Computed values

When BaAl2ZrO6 (space group P21/m) (at 1.5 GPa) is calculated with GGA-PBEsol, the directional harmonic mean hole mass ⟨1/mh*⟩⁻¹ is 1.409 m₀.

When a nanosheet of WSeTe is calculated with r²SCAN, the directional harmonic mean hole mass ⟨1/mh*⟩⁻¹ is 0.490 m₀ and the average in-plane Young's modulus of the sheet is 107.7 N/m.

When tetragonal Na3PaF8 (sodium octafluoroprotactinate(V)) (space group I4/mmm) (+1.2% uniaxial strain parallel to [001]) is calculated with r2SCAN+rVV10 (remark: doubtful), the directional harmonic mean hole mass ⟨1/mh*⟩⁻¹ is 2.830 m₀.

We ran GGA-PBEsol on rhombohedral ZrSi5N8 (space group R-3m) and found that its directional harmonic mean hole mass ⟨1/mh*⟩⁻¹ is 0.615 m₀.

When BeBrCl (space group Pbam) (-3% uniaxial strain along [001], other dimensions held) is calculated with PBE+D3(BJ), the directional harmonic mean hole mass ⟨1/mh*⟩⁻¹ is 2.277 m₀, the strain energy Es is 4.153 meV atom⁻¹ and the applied uniaxial stress (σ > 0 for tension) is -1.703 GPa.

We ran GGA-PBE on monoclinic MnZnSSe (space group Cm) (remark: doubtful) and found that its directional harmonic mean hole mass ⟨1/mh*⟩⁻¹ is 0.551 m₀.

When Cd3MnSe4 (space group Pmm2) is calculated with r2SCAN+rVV10, the directional harmonic mean hole mass ⟨1/mh*⟩⁻¹ is 0.340 m₀ and the largest atomic spin magnetic moment is 4.299 Bohr magnetons.

We ran GGA-PBE on zinc-blende GaP (space group F-43m) and found that its directional harmonic mean hole mass ⟨1/mh*⟩⁻¹ is 0.198 m₀. In the lab, it shows a hole mass of 0.67 m_e (300 K).

When monoclinic LiNbO3 (lithium niobate) (space group C2/m) (+0.8% uniaxial strain parallel to [010]) is calculated with DFT-LDA (remark: doubtful), the directional harmonic mean hole mass ⟨1/mh*⟩⁻¹ is 1.397 m₀.

When rhombohedral AlBN2 (space group R3) is calculated with r2SCAN+D4, the directional harmonic mean hole mass ⟨1/mh*⟩⁻¹ is 1.435 m₀.

We ran DFT-LDA on rhombohedral Ga4AlP2As3 (space group R3m) (biaxially strained by +1% in the (0001) plane, cell otherwise fixed) and found that its directional harmonic mean hole mass ⟨1/mh*⟩⁻¹ is 0.141 m₀, its strain energy Es is 2.529 meV atom⁻¹ and its half-trace of the in-plane stress tensor (compression negative) is 1.946 GPa.

We ran GGA-PBE on Ce3TiO8 (space group P4/mmm) and found that its directional harmonic mean hole mass ⟨1/mh*⟩⁻¹ is 1.083 m₀.